First-principles data

| Formula | Space group | System | Method | Remark | Formation energy from the elements [eV atom⁻¹] |
|---|---|---|---|---|---|
| Ga2BiSb | Pmm2 | - | PBEsol | - | -0.04 |
| Ti3C2O | C2/m | - | PBEsol | - | -1.60 |
| Ti2MnRh2CoAl2 | P-4m2 | - | PBEsol | - | -0.77 |
| LaNi4Si | Cmmm | - | PBEsol | - | -0.56 |
| Zn3Hg2S4Te | Imm2 | - | TPSS | doubtful: it includes the strain energy of another functional's geometry | -0.42 |
| Sn2VReS8 | Imm2 | - | LDA | doubtful: it includes the strain energy of another functional's geometry | -0.45 |
| Ru3CuAl4 | P2/m | - | PBEsol | - | -0.48 |
| Lu6ZnAl5 | Cmmm | - | r2SCAN | - | -0.42 |
| In5Al2P5As2 | Imm2 | - | SevenNet-0+D3(BJ) (machine-learned potential) | - | -0.27 |
| Li2AuBi | Cmcm | - | PBEsol | - | -0.42 |
| InAu2SnBi | C2/m | - | r²SCAN+SOC | doubtful: it includes the strain energy of another functional's geometry | -0.10 |
| SbSeBr | P6_3mc | - | rev-vdW-DF2 | - | -0.55 |
| Zr5C4O | Immm | - | PBEsol | - | -1.35 |
| Ho2NdNiAl11 | Imm2 | - | PBE | - | -0.33 |
| HfZrTaTe6 | R3 | - | PBEsol | doubtful: it includes the strain energy of another functional's geometry | -0.66 |
| UCo2Ni2Sn | Imm2 | - | PBEsol | - | -0.18 |
| Ag2ZnAsSeS3 | Cm | Cm-type order, 50% pairs of dissimilar atoms | PBEsol | - | -0.19 |
| V2Pt2S6TeSe | P1 | ferromagnetic | rVV10 | - | -0.59 |
| Na2CuCl3 | I4/mmm | - | HSE06 | - | -1.42 |
| CaAu5Ge2 | Immm | - | rev-vdW-DF2 | doubtful: it includes the strain energy of another functional's geometry | -0.24 |
| Mn4Ru3Al | Immm | - | PBEsol | - | 0.09 |
| CaB2Te4 | I4/m | - | rVV10 | doubtful: it includes the strain energy of another functional's geometry | -0.08 |
| MoTaS2Se2 | P-6m2 | - | LDA | doubtful: it includes the strain energy of another functional's geometry | -0.98 |
| Ir2CoCuAl2 | P4mm | - | PBEsol | - | -0.46 |